Formula & Space group & System & Method & Result \\
\hline
La$_{2}$Ir$_{2}$Ag & Cmmm, orthorhombic & - & GGA-PBEsol & theoretical density 11.04 g/cm³; mean nearest-neighbour (NN) spacing 2.795 angstrom; lattice constant a 4.058 angstrom; b 14.44 angstrom; c-axis lattice parameter 3.955 angstrom; avg. NN distance at the Ir site (9 neighbors) 2.914 angstrom \\
NbVO$_{5}$ & P4/nmm, tetragonal & +2% uniaxial strain along [001], other dimensions held & evGW@r2SCAN & theoretical band gap 4.10 eV \\